DFT results

[rev-vdW-DF2] monoclinic PdNb2Se6 (space group C2/m), substitutional As impurity at the Se site (site 2 of 3), site fraction 1/30 (remark: doubtful: it includes the strain energy of another functional's geometry): substitution energy = 1.3 eV
[r2SCAN] Sc2IrO6 (space group P42/mnm), (001) surface, 14.0 Å film: surface energy γ = 1.6 J/m^2
[r²SCAN+SOC] ZnAuAg3 (space group Cm): calculated bandgap energy = 0.0 eV
[HSE06] orthorhombic W4ReMo3Sn4 (space group Amm2): electronic density of states near the Fermi level (within about 0.4 eV) = 0.322 states/eV per atom
[r2SCAN] tetragonal ordered Sn0.375Ge0.625 (space group P-4m2), neutral interstitial H, 32-site supercell, μ_Sn at the Sn-rich limit: E_f = 1.2 eV
[MS0] trigonal YHBrI (space group P-3m1), ultrathin sheet, 1 ML (remark: doubtful: it includes the strain energy of another functional's geometry): ΔEf = -1.6 eV atom⁻¹
[r2SCAN] tetragonal SrY3Zn4 (space group P4/mmm): cell length a = 5.160 Å, lattice parameter c = 7.202 Å
[HISS] beta-strontium carbodiimide(10-10) surface (space group R-3m), 6.8 Å slab: calculated bandgap energy = 3.3 eV
[r2SCAN] orthorhombic Ti2Ga (space group Cmcm), substitutional Hf impurity at the Ti site (next to 4 Ga and 8 Ti), site fraction 1/24: substitution energy = 0.5 eV
[r2SCAN] rhombohedral FeRh4Si2 (space group R-3m), substitutional Cr impurity at the Fe site, site fraction 1/4: cell length a = 4.070 Å, lattice parameter c = 19.98 Å, ⟨d⟩ from the doped site to its 8 NNs = 2.505 Å, lattice volume change on a per-atom basis = 0.132 %
[TM] orthorhombic PtAu3 (space group Pmmm) (remark: doubtful: it includes the strain energy of another functional's geometry): ΔEf = 0.0 eV atom⁻¹
[r²SCAN+SOC] ZrAuCu (space group I4mm), (100) surface, 6.8 Å film: electronic density of states near the Fermi level (within about 0.2 eV) = 0.798 states/eV per atom